Computed values

## tetragonal Li$_{4}$AgCl$_{5}$ (space group #139), (1 0 0) surface plane, 3.7 Å thick film
GGA-PBE results
average nearest-neighbor distance: 2.344 Å
film thickness (nucleus to nucleus): 2.314 Å
shortest interatomic distance: 2.277 Å

## bct In, (0 0 1) surface plane, 15.7 Å thick film
r²SCAN+D3(BJ) results
E$_{vac}$ − E$_{F}$: 3.99 eV
lab value: In (tetragonal, I4/mmm): work function 4.12 eV

## monoclinic ordered Hf$_{1.5}$Zr$_{0.5}$CSi (space group #6)
GGA-PBEsol results
remark: doubtful: the cell and its end members may not have kept one structure
alloy formation enthalpy from the Pmc21 parent compounds Zr$_{2}$CSi and Hf$_{2}$CSi: -0.364 meV/atom

## monoclinic NbWS$_{4}$ (space group #8)
DFT-LDA results
formation enthalpy: -1.23 eV/atom

## cubic Pd$_{3}$In (space group #221)
GGA-PBE results
DOS near E$_{F}$ (about ±0.2 eV): 0.761 states/eV per atom
Fermi-surface average of v$_{F}$: 3.703 10⁵ m/s

## rhombohedral Ga$_{6}$BiPO$_{14}$ (space group #160)
GGA-PBE results
harmonic mean of the directional hole effective masses: 4.149 m_e

## WSi$_{2}$, slab model of the (001) surface, ~12 Å thick, outermost Si replaced by Ge
PBE+SOC results
E$_{vac}$ − E$_{F}$: 4.54 eV

## hexagonal MnZn$_{3}$ (space group #194), (0001) surface plane, 8.7 Å thick film
GGA-PBE results
E$_{vac}$ − E$_{F}$: 4.29 eV